formula & case & theory & remark & s-projected atomic spin population (PAW sphere) [electrons] & p component of the local spin magnetization in the PAW sphere [electrons] & nd↑ − nd↓ in the atom's PAW sphere [electrons] \\
\hline
reduced-density amorphous InGaZnO4 (ρ = 4.75 g cm⁻³) & In atom (neighbours O at 2.06, 2.18 and 2.18 Å; nearest metal Ga at 2.97 Å; 3.76 Å from the defect) with the most spin in its sphere at an O vacancy holding one H (charge 0; as H on metal; the missing O was bonded to 1 In, 1 Ga and 1 Zn; nearest metals In at 2.1 Å, Zn at 2.1 Å, Ga at 3.0 Å, Ga at 3.5 Å and Zn at 3.7 Å) & HSE06 on r²SCAN geometries & a learned potential made the glass; this form is never the stable one in HSE06 & 0.256 & 0.101 & 0.003 \\